* orthorhombic ErAu (Cmcm): DFT-r2SCAN K0 96 GPa
* tetragonal NiRh₂Cu (P4mm): DFT-r2SCAN Ni-site Vzz -1.46 ×10²¹ V/m², asymmetry parameter η of the Ni EFG tensor 0.00, absolute value of eQV_zz/h at the nickel nucleus 5.71 MHz, frequency of the uppermost Ni NQR line 2.85 MHz, Cu-site Vzz 0.58 ×10²¹ V/m², asymmetry parameter η of the Cu EFG tensor 0.00
* trigonal KYGeCl₆ (P3̄1c): r2SCAN+rVV10 K-site Vzz -0.016 ×10²¹ V/m², asymmetry parameter η of the K EFG tensor 0.00, absolute value of eQV_zz/h at the potassium nucleus 0.023 MHz, frequency of the uppermost K NQR line 0.011 MHz, Y-site Vzz 0.77 ×10²¹ V/m², asymmetry parameter η of the Y EFG tensor 0.00
* tetragonal RbK₂PtO₄ (I4̄m2): DFT-r2SCAN energy above the convex hull 3 meV/atom, cohesive energy 3.66 eV per atom, mass density 4.76 g/cm^3, energy of formation including the spin-orbit interaction -1.232 eV per atom